* GeSi13 (Cm), under 1.5 GPa: GFN1-xTB (tight binding) volume 21.8 Å³ per atom
* In2NbSbO8 (P2): PBEsol formation energy -1.95 eV per atom